Computed values

Q: What does r2SCAN with half a core hole give for an O atom (neighbours Ga at 1.86 Å (which has 4 O), In at 2.11 Å (5 O), In at 2.17 Å (5 O)) in a-InGaO (In:Ga = 1:1) (defect-free, quenched sample 2, 1 eV broadening, energy scale calibrated to ZnO's measured peak) (remark: such values missed their lab check; a learned potential made the glass)?
A: The oxygen K-edge photoabsorption onset (defined by σ reaching 0.25 Mb) is 531.67 eV, the center of gravity of the O K-edge absorption from 528 to 548 eV is 538.51 eV, the X-ray absorption peak energy E_p (O K edge, 1st of 3 peaks) is 533.7 eV, the hν at the 2nd of 3 O K-edge absorption maxima is 538.1 eV and the hν at O K-edge XAS peak 3 of 3 is 544.6 eV.

Q: What does LAK with a full core hole on r2SCAN geometries give for an O atom (neighbours Zn at 1.96 Å (which has 4 O), In at 2.12 Å (5 O), In at 2.13 Å (5 O), In at 2.23 Å (5 O); 3.53 Å from the defect) at an O vacancy (charge +2; the missing O was bonded to 4 In; nearest metals In at 1.8 Å, In at 2.3 Å, In at 2.7 Å, In at 2.7 Å and In at 3.4 Å) in amorphous In-Zn oxide (In:Zn = 1:1) (1 eV broadening, energy scale calibrated to ZnO's measured peak) (remark: such values missed their lab check; a learned potential made the glass; the structure isn't a minimum in HSE06; includes a lasting rearrangement of the glass)?
A: The oxygen K-edge photoabsorption onset (defined by σ reaching 0.25 Mb) is 531.88 eV, the center of gravity of the O K-edge absorption from 528 to 548 eV is 538.46 eV, the X-ray absorption peak energy E_p (O K edge, 1st of 2 peaks) is 533.4 eV and the hν at the 2nd of 2 O K-edge absorption maxima is 537.9 eV.

Q: What does r2SCAN with half a core hole give for an O atom (neighbours Zn at 2.05 Å (which has 4 O), In at 2.07 Å (6 O), In at 2.12 Å (6 O)) in amorphous mixed oxide of indium, gallium and zinc in the atomic proportions 4:1:1 (defect-free, quenched sample 4, 1 eV broadening, energy scale calibrated to ZnO's measured peak) (remark: such values missed their lab check; a learned potential made the glass)?
A: The oxygen K-edge photoabsorption onset (defined by σ reaching 0.25 Mb) is 531.30 eV, the center of gravity of the O K-edge absorption from 528 to 548 eV is 538.22 eV, the X-ray absorption peak energy E_p (O K edge, 1st of 4 peaks) is 533.8 eV, the hν at the 2nd of 4 O K-edge absorption maxima is 537.7 eV, the hν at O K-edge XAS peak 3 of 4 is 539.4 eV and the energy position of peak 4 of 4 in the O K-edge X-ray absorption near-edge structure is 541.5 eV.

Q: What does LAK with a full core hole on r2SCAN geometries give for an O atom (neighbours Ga at 1.88 Å (which has 4 O), Zn at 1.96 Å (4 O), In at 2.06 Å (6 O)) in amorphous mixed oxide of indium, gallium and zinc in the atomic proportions 2:2:1 (defect-free, quenched sample 4, 1 eV broadening, energy scale calibrated to ZnO's measured peak) (remark: such values missed their lab check; a learned potential made the glass)?
A: The oxygen K-edge photoabsorption onset (defined by σ reaching 0.25 Mb) is 531.44 eV, the center of gravity of the O K-edge absorption from 528 to 548 eV is 538.41 eV, the X-ray absorption peak energy E_p (O K edge, 1st of 4 peaks) is 534.5 eV, the hν at the 2nd of 4 O K-edge absorption maxima is 536.4 eV, the hν at O K-edge XAS peak 3 of 4 is 539.6 eV and the energy position of peak 4 of 4 in the O K-edge X-ray absorption near-edge structure is 545.7 eV.

Task: estimate the r2SCAN with a full core hole result for an O atom (neighbours Ga at 1.84 Å (which has 4 O), Zn at 1.89 Å (4 O), Zn at 1.96 Å (4 O)) in low-density non-crystalline InGaZnO4 (mass density 5.53 g/cm³) (defect-free, quenched sample 1, 1 eV broadening, energy scale calibrated to ZnO's measured peak) (remark: such values missed their lab check; a learned potential made the glass).
Answer: oxygen K-edge photoabsorption onset (defined by σ reaching 0.25 Mb) 532.35 eV, center of gravity of the O K-edge absorption from 528 to 548 eV 538.86 eV, X-ray absorption peak energy E_p (O K edge, 1st of 2 peaks) 534.2 eV and hν at the 2nd of 2 O K-edge absorption maxima 537.4 eV

Task: estimate the r2SCAN with half a core hole result for an O atom (neighbours Ga at 1.94 Å (which has 4 O), Ga at 1.94 Å (4 O), Zn at 2.11 Å (4 O), In at 2.24 Å (5 O); 3.72 Å from the defect) at an O vacancy (charge +2; the missing O was bonded to 2 In, 1 Ga and 1 Zn; nearest metals Ga at 2.1 Å, In at 2.3 Å, Zn at 2.5 Å, In at 2.7 Å and Ga at 3.6 Å) in amorphous mixed oxide of indium, gallium and zinc in the atomic proportions 1:3:2 (1 eV broadening, energy scale calibrated to ZnO's measured peak) (remark: such values missed their lab check; a learned potential made the glass; includes a lasting rearrangement of the glass).
Answer: oxygen K-edge photoabsorption onset (defined by σ reaching 0.25 Mb) 532.78 eV, center of gravity of the O K-edge absorption from 528 to 548 eV 538.91 eV, X-ray absorption peak energy E_p (O K edge, 1st of 3 peaks) 535.4 eV, hν at the 2nd of 3 O K-edge absorption maxima 537.9 eV and hν at O K-edge XAS peak 3 of 3 545.5 eV

Q: What does r2SCAN with half a core hole give for an O atom (neighbours Zn at 2.05 Å (which has 4 O), In at 2.16 Å (5 O), In at 2.32 Å (5 O), In at 2.32 Å (5 O)) in amorphous mixed oxide of indium, gallium and zinc in the atomic proportions 2:1:2 (defect-free, quenched sample 1, 1 eV broadening, energy scale calibrated to ZnO's measured peak) (remark: such values missed their lab check; a learned potential made the glass)?
A: The oxygen K-edge photoabsorption onset (defined by σ reaching 0.25 Mb) is 530.82 eV, the center of gravity of the O K-edge absorption from 528 to 548 eV is 538.28 eV, the X-ray absorption peak energy E_p (O K edge, 1st of 4 peaks) is 532.7 eV, the hν at the 2nd of 4 O K-edge absorption maxima is 535.5 eV, the hν at O K-edge XAS peak 3 of 4 is 540.2 eV and the energy position of peak 4 of 4 in the O K-edge X-ray absorption near-edge structure is 546.3 eV.

Q: What does r2SCAN with half a core hole give for an O atom (neighbours In at 2.06 Å (which has 5 O), In at 2.26 Å (6 O), In at 2.33 Å (6 O), In at 2.37 Å (6 O)) in amorphous In2O3 (defect-free, quenched sample 3, 1 eV broadening, energy scale calibrated to ZnO's measured peak) (remark: such values missed their lab check; a learned potential made the glass)?
A: The oxygen K-edge photoabsorption onset (defined by σ reaching 0.25 Mb) is 531.24 eV, the center of gravity of the O K-edge absorption from 528 to 548 eV is 538.12 eV, the X-ray absorption peak energy E_p (O K edge, 1st of 3 peaks) is 533.3 eV, the hν at the 2nd of 3 O K-edge absorption maxima is 537.5 eV and the hν at O K-edge XAS peak 3 of 3 is 544.8 eV.